Crystal	Space group	Case	Functional	Specific surface energy [J m⁻²]
ThCr2Si2-type BaRu$_{2}$As$_{2}$	-	(103) surface, top layer Ru, then As	DFT (r2SCAN)	1.1
barium nitridoborate	#19	(011) surface, top layer a half layer of Ba$_{2}$N$_{2}$, then Ba	DFT (r2SCAN)	0.6